Simulation summary

Crystal; System; Method; Remark; Result
amorphous Ga-Zn-O with Ga:Zn = 2:1; "Zn atom (bonded to 4 O; 3.32 Å from the defect) at an O vacancy holding one H (charge -1; as H on metal; the missing O was bonded to 3 Ga; nearest metals Ga at 1.8 Å, Ga at 2.4 Å, Ga at 2.5 Å, Ga at 2.6 Å and Zn at 3.0 Å)"; LAK on r2SCAN geometries; "such values missed their lab check; a learned potential made the glass; metals trap two of the electrons, and in HSE06 such forms are almost never as stable as charge +1"; ⁶⁷Zn NQCC (C_Q) 27.5 MHz
Re(OH)₄ → Re(OH)₃ + OH (gas phase); -; ωB97M-V//ωB97X-D3(BJ); not checked against measurements; bond dissociation energy D_0 3.37 eV
gaseous LaCl3(OMe2)⁺; doublet, cation of: trichloro(dimethyl ether)lanthanum; ωB97X-D3(BJ); -; ∠(Cl–La–O)_max 122 °
CsCl-type OsAl(110) with one adsorbed Cl atom per cell; 102 Å² surface cell; r2SCAN + Boltzmann transport; "this method missed its lab check on pure metals; the bare face reconstructs in this cell"; "surface diffuseness 1 − p (0 = fully specular) 0.678; (ρ_film − ρ_0)·t/2 for a thick film with two identical surfaces, averaged over current directions 7.42 μΩ cm nm; thickness-normalized surface resistivity contribution, Δρ·t per surface, thick film, [001] current direction 3.47 μΩ cm nm; thickness-normalized surface resistivity contribution, Δρ·t per surface, thick film, [11̄0] current direction 11.37 μΩ cm nm; effective diffuse-scattering area per defect 10.1 Å²; defect contribution to resistivity times film thickness, relative to the clean surface and normalized to 1 defect/nm² 1.11 μΩ cm nm"
gaseous AsCl2(OEt); name: dichloro(ethoxy)arsine; B2GP-PLYP-D3(BJ)//ωB97X-D3(BJ); "not checked against measurements; the ion is at best metastable"; adiabatic ionization energy (AIE) 9.81 eV
Cu₂O(100) with bridging OH at an areal density of 5.6/nm², standing in for copper's native oxide; inhibitor layer of bis(dimethylamino)dimethylsilane (bound by SiMe2(NMe2)2 + H* → SiC4H12N* + C2H7N), slab cell with a surface area of 1.43 nm²; rev-vdW-DF2//r2SCAN+rVV10; r2SCAN+rVV10 missed its lab check on layers' densities and losses; number of molecules per unit area at saturation (until sites run out or further molecules gain over 0.5 eV less than the first) 1.4 molecules per nm²
amorphous In-Ga-Zn-O (In:Ga:Zn = 1:3:2); "O atom (bonded to 2 Ga and 1 Zn; 3.26 Å from the defect) at interstitial H (charge -1; as H on metal; nearest metals Zn at 1.7 Å, In at 1.8 Å, Ga at 2.8 Å, In at 3.2 Å and Zn at 3.2 Å)"; LAK on r2SCAN geometries; "such values missed their lab check; a learned potential made the glass; the structure isn't a minimum in HSE06; usually not the lowest form at this charge"; C_Q(¹⁷O) 4.17 MHz
vacuum-separated ZrO₂ (110) slab containing 6 cation planes and constructed from the tetragonal structure (space group P42/nmc); Miller indices refer to a 3.6 × 3.6 × 5.2 Å cell, 2 O per 26 Å² cell on each surface replaced by 2 F each; HSE06 on r2SCAN+rVV10 geometries; "this method missed its lab check; it may have no barrier to the lower form; only metastable; the k-mesh can miss a band edge"; "bulk-referenced IP of the surface with the higher vacuum energy 9.08 eV; ionisation energy from the bulk band edge (face with the lower vacuum level) 8.95 eV"